rev-vdW-DF2 predicts that the band of the torsion of OH bonded to Ga (one mode per cell) at the reacting site before the step O-HfCl3* + H2O → O-HfCl2(OH)* + HCl (earlier: HfCl4 binds at O-H and loses Cl as HCl) on amorphous InGaZnO$_{4}$ with a surface OH density of 6.9 nm⁻² (1.2 nm² cell) (remark: not checked against measurements; one small patch, and a learned potential made the glass; other bonds also changed, which the equation doesn't show) has an out-of-plane IR intensity per cell of 6.8 km/mol.
RPBE//r2SCAN+rVV10 gives the reaction Cl(g) → Cl(surface) on initially clean, unterminated 4H-SiC(11-20) after adsorbing 14.9 nm⁻² of Cl (1.07 nm² cell) (remark: r2SCAN+rVV10 missed its lab check on metals; a rebuilt layer, which a real surface needn't reach) an integral reaction energy at this coverage, averaged from zero coverage of -2.72 eV.
B3LYP-D4/C-PCM with no outer waters predicts that [V(C$_{5}$H$_{7}$O$_{2}$)(H$_{2}$O)$_{4}$]²⁺ in aqueous solution (octahedral, triplet, ligand bound by 2 carbonyl O; ligand, in any protonation state: acetylacetonate) has an interatomic distance between V and the ligand's carbonyl O of 1.926 Å, a r$_{min}$(V–O$_{water}$) of 2.059 Å and a longest V–OH2 bond length of 2.076 Å.
DD-PBE0 on HSE06 geometries gives N on the P site adjacent to a missing P atom in indium phosphide (InP) (charge 0, spin 1/2, about C1 symmetry, nucleus: P with 4 In at 2.54 to 2.64 Å, 2.64 Å from the atom with the most spin, mean of 2 alike) (remark: this charge is never the stable one) a site spin magnetisation (Voronoi-cell integration) of 0.067 electrons.
rev-vdW-DF2//r2SCAN+rVV10 gives the removal of one surface atom as RuI3(g) on clean Ru(10-10) surface after uptake of 6.5 I atoms/nm² (0.92 nm² cell) (remark: not checked against measurements; an upper bound; its electronic state is in doubt; r2SCAN+rVV10's magnetism here may be an artefact) a ΔE$_{rem}$ (minimum over sites found, any ligands supplied by the surface) of 9.07 eV.
r2SCAN-D4//ωB97X-D3(BJ) predicts that the ligand redistribution ReF$_{6}$(g) + SiH$_{2}$Cl$_{2}$(g) → ReHF$_{5}$(g) + SiHCl$_{2}$F(g) (remark: not checked against measurements; strong spin-orbit coupling is left out) has a ΔH‡ (298 K, doublet path, vs. separated reactants) of 70.3 kJ/mol.
rev-vdW-DF2 gives an ordered monolayer of the phosphonic acid C6H6F9O3P (R-PO(OH)2 → RPO3H* + ½ H2, R = 1H,1H,2H,2H-perfluorohexyl) on (111) face of bare aluminum (2.9 molecules per nm², 1 per cell) a number of gauche defects in the tails of 0 per cell, a mean number of adsorbate–substrate bonds of 2 per molecule and a mean bonding distance between oxygen in the molecule and aluminum in the surface of 1.93 Å.
rev-vdW-DF2 predicts that an ordered monolayer of the phosphonic acid C8H19O3P (R-PO(OH)2 → RPO3H* + H*, R = octyl, H* on a surface anion) on uncovered (110) surface of SnO$_{2}$ with the rutile structure (2.33 molecules per nm², 1 per cell) (remark: this kind of calculation missed its lab check; sensitive to the slab's thickness; such changes were mostly too negative; protons moved, so the layer isn't quite the equation's product) has a work function change upon coating (vacuum level shift, no band bending) of -1.26 eV.
r2SCAN with a full core hole gives an O atom (neighbours Zn at 1.91 Å (which has 4 O), Zn at 1.94 Å (4 O), Zn at 1.97 Å (4 O), Zn at 2.01 Å (4 O)) in a-InZnO (In:Zn = 1:2) (defect-free, quenched sample 2, 1 eV broadening, energy scale calibrated to ZnO's measured peak) (remark: not checked against measurements; a learned potential made the glass) an O K-edge absorption cross section at the 1st of 2 peaks of 1.46 Mb and an oxygen K-edge photoabsorption cross section at peak 2 of 2 of 0.50 Mb.
DD-RSH-CAM gives a Mo interstitial in galena (PbS) (Fm-3m) (remark: a lower state may be missing; a charge may not be stable; this method missed its lab check on levels) a zero-phonon line for electron capture in charge state +4 of 0.36 eV, an E$_{rel}$ (e⁻ capture at q = +4) of 0.42 eV, an average vibrational quantum for electron capture by a centre of charge +4 of 25 meV, a S (Huang–Rhys, lower bound) for e⁻ capture at q = +4 of 16.6 and a classical electron capture barrier for charge state +4 of 0.00 eV.
LDA on r2SCAN+rVV10 geometries gives a free-standing (-111) film of 6 cation layers cut from monoclinic (P21/c) ZrO2 (with 2 H2O taken up on each face, doped with 2 Gd for Zr and 1 O vacancy per 44 Å² cell, dopants in the second cation layer) (remark: not checked against measurements) a dopant formation energy with bixbyite Gd$_{2}$O$_{3}$ as source and monoclinic ZrO$_{2}$ as sink of 0.286 eV per Gd.
optB86b-vdW predicts that an antiparallel bilayer of CdCl2 on GaSe in AbbA BaC stacking (sites lettered from the bottom, anions in capitals, strained to a common lattice) (remark: not checked against measurements; sensitive to the choice of valence shells) has an interlayer gap Δz between the interfacial atomic planes of 3.135 Å.